Computed values

Task: estimate the r2SCAN+rVV10 result for anatase TiO<sub>2</sub> (101) (bulk I41/amd, free-standing slab, 6 cation layers) (2×1 cell, bare, doped with 2 N for O and 1 O vacancy per 39 Å² cell, dopants in the middle layers) (remark: not checked against measurements).
Answer: reaction energy for N doping by NH<sub>3</sub> with H<sub>2</sub>O given off 2.719 eV per N and doping-induced change in vacuum-level offset (absolute value) 0.05 eV

Task: estimate the r2SCAN+rVV10 result for an isolated slab with 6 metal-atom layers built from bulk P21/c ZrO<sub>2</sub> in the (-111) orientation (bare, doped with 1 N for O and 1 F for O per 44 Å² cell, dopants in the second cation layer) (remark: not checked against measurements).
Answer: N incorporation energy from HF and NH<sub>3</sub> with H<sub>2</sub>O formed 1.556 eV per N and change in E<sub>vac</sub>(dopant side) − E<sub>vac</sub>(far side) due to doping 0.08 eV